r2SCAN meta-GGA gives Ag2MgGeS4 [Pmn21] an EFG tensor eigenvalue V_zz for Ag of 4.32 ×10²¹ V/m², a η_Q(Ag) of 0.96, an EFG tensor eigenvalue V_zz for Mg of 0.45 ×10²¹ V/m², a η_Q(Mg) of 0.12, an abs(C_Q) for Mg of 2.18 MHz and a highest pure quadrupole resonance frequency of magnesium of 0.651 MHz.

r2SCAN+rVV10 predicts that Ag₃Te₂Cl [P-1] has an Ag 4d orbital occupancy per atom of 9.9, a barycentre of the filled part of the Ag 4d band referenced to the valence band edge E_v of -4.14 eV, a Te 5s orbital occupancy per atom of 1.8, a barycentre of the filled part of the Te 5s band referenced to the valence band edge E_v of -11.67 eV, a Te 5p orbital occupancy per atom of 4.4 and a barycentre of the filled part of the Te 5p band referenced to the valence band edge E_v of -3.18 eV.

HSE06 hybrid DFT gives EuTc(PO₄)₂ [C2/m] a calculated energy gap for one spin direction of 4.27 eV.

r2SCAN meta-GGA gives HfTcCoSn [F-43m] a volume per atom of 16 Å^3/atom.

r2SCAN meta-GGA predicts that Y2RhAuGa4 [Amm2] has a Ga 4s orbital occupancy per atom of 1.1, a centre of gravity of the occupied Ga 4s states with respect to the Fermi energy of -6.74 eV, a Ga 4p orbital occupancy per atom of 2.3 and a centre of gravity of the occupied Ga 4p states with respect to the Fermi energy of -3.04 eV.

r2SCAN meta-GGA gives Hf₂RhPt₅ [Pbam] an unscreened intraband plasma energy of 3.40 eV, a minimum Drude plasma frequency over polarization directions of 3.30 eV, an energy of the lowest plasmon mode of 13.37 eV, a percentage of solar radiation absorbed by an opaque slab of 47 %, a visible light transmittance of a 10 nm film of 18 % and a spectral extent of optical hyperbolicity of 0.00 eV.

r2SCAN meta-GGA predicts that Nb₃Au₂N [P4₁32] has a first-neighbor distance r(Nb–N) of 2.22 angstrom and an Au–Au nearest-neighbor distance of 2.66 angstrom.

r2SCAN+rVV10 gives Rb2Cd2Po2S [C2/m] an EFG tensor eigenvalue V_zz for Po of -32.6 ×10²¹ V/m², a η_Q(Po) of 0.30, an EFG tensor eigenvalue V_zz for S of 13.3 ×10²¹ V/m², a η_Q(S) of 0.04, an abs(C_Q) for S of 22.3 MHz and a highest pure quadrupole resonance frequency of sulfur of 11.2 MHz.

r2SCAN meta-GGA gives the 121Sb Mössbauer spectrum of Zr₄CSb₂P [P-3m1] a δ(Sb) relative to InSb of 1.06 mm/s, a Sb quadrupole interaction eQV_zz of 4.30 mm/s, an EFG tensor eigenvalue V_zz for Sb of -9.82 ×10²¹ V/m² and a η_Q(Sb) of 0.00.

r2SCAN meta-GGA predicts that LaNi₄ZnGa₂ [R-3m] has a L* value of 82, an a* of 0.00, a b* value of 9 and a C*_ab of 9.

r2SCAN meta-GGA predicts that CrRhPt₁₄ [P4/mmm] has a calculated bandgap energy of 0.0 eV.

r2SCAN meta-GGA gives HfPdAgAl [F-43m] a real part of the dielectric function at 633 nm of -3.6 and an imaginary part of the dielectric function at 633 nm of 13.